GGA-PBE gives TiNbO4 (I-4m2) an electronic density of states near the Fermi level (within about 0.2 eV) of 0.593 states/eV per atom, a spin polarization ratio near the Fermi energy of 72.18 % and a maximum site-projected spin moment of 0.452 μB.
PET-OMat-S (machine-learned potential) predicts that Cd7Se2Te5 (R3m) (remark: without LO-TO splitting) has a highest Γ-point phonon frequency of 176 cm-1.
GGA-PBEsol gives orthorhombic tridymite (SiO2) (C2221) (+3% uniaxial strain along [010]) a m_e* of 0.56 m_e. Measurements on SiO2 (amorphous) find an electron mass of 0.5 m_e (film, tunnelling effective mass, thermally grown thin oxide, Fowler-Nordheim tunnelling).
rev-vdW-DF2 gives MoV3Se8 (C2/m) an electronic density of states near the Fermi level (within about 0.4 eV) of 0.662 states/eV per atom, a spin polarization ratio near the Fermi energy of 27.81 % and a maximum site-projected spin moment of 1.386 μB.
PBE0 predicts that NaInGeS4 (P63) (at 8 GPa) has a calculated band gap of 3.1 eV.
RPBE gives GeSb2Te4 (I-4m2) a formation energy from the elements of 0.0 eV atom⁻¹. Experimentally, GeSb2Te4 (phase not stated) has a formation enthalpy of -92 kJ/mol.
rVV10 gives MnCl2 (R-3m) (on the lattice of CoCl2) a wavenumber of the lowest-lying optical phonon at the Brillouin zone centre (negative if imaginary) of 142.6 cm-1.
DFT-LDA gives LuIn2GaO6 (R3) a calculated E_g^dir of 1.933 eV.
SCAN predicts that Pb2ZrTiO6 (Pmm2) has a formation energy from the elements of -2.7 eV atom⁻¹.
MACE-MPA-0 (machine-learned potential) predicts that GeSi3O8 (C2) (-1% isotropic strain within the (001) plane) has an E(ε) − E(0) of 0.538 meV atom⁻¹ and an average in-plane stress (σ_xx + σ_yy)/2 (tensile > 0) of -0.547 GPa.
PBEsol+D3(BJ) gives AlB2N3 (P6_3/mmc) a harmonic average of the effective mass of holes over crystal directions of 2.103 m_e.
PET-OMat-S (machine-learned potential) gives VGeSi (I4mm) a formation energy from the elements of -0.2 eV atom⁻¹.